Computed values

compound & symmetry & system & theory & ionization potential (IP) [eV] \\
\hline
vacancy-ordered double perovskite rubidium hexabromostannate (111) & - & film 19.1 angstroms in thickness & DFT-r2SCAN & 6.71 \\
tetragonal germanium(IV) sulfide (110) & I-42d & film 9.8 angstroms in thickness & RPBE & 6.57 \\
In2TeSe & C2/m & ultrathin sheet, layer number N = 1 & r²SCAN+D3(BJ) & 5.42 \\
ZnMgO2 (110) & P4/mmm & film 6.4 angstroms in thickness & DFT (LDA) & 4.59 \\